First-principles data

B4FeTa(11-20) in No. 191, film thickness 7.7 Å
functional: PBEsol
net magnetization: 0.16 μB per atom